DFT results

crystal	symmetry	functional	mean interband ε2 from 800 to 2500 nm
HfTiInN	P-3m1	DFT-r2SCAN	30